MACE-MPA-0 (machine-learned potential) gives NbCr4Al3 [P4/mmm] a Voigt–Reuss–Hill shear modulus of 76.27 GPa, a modulus of elasticity (Hill average) of 191.3 GPa, a C11 of 229.7 GPa, a C12 of 102.1 GPa, a C13 of 81.92 GPa and a C33 of 187.3 GPa.